Computed values

crystal  space group  method  result
tetragonal AuIrZr₂  P4/mmm  DFT (r2SCAN)  unscreened plasma energy of free electrons 5.17 eV; least unscreened plasma energy over polarisations 3.20 eV; lowest plasmon 12.92 eV; plasmonic quality −ε1/ε2 at 633 nm 0.56; sunlight absorbed by an opaque piece 35 %; daylight through a 10 nm film 33 %
La3Rh2Sn7  Cmmm  DFT (r2SCAN)  unscreened plasma energy of free electrons 3.60 eV; least unscreened plasma energy over polarisations 2.33 eV; lowest plasmon 12.90 eV; sunlight absorbed by an opaque piece 43 %; daylight through a 10 nm film 23 %; width of hyperbolic range 0.00 eV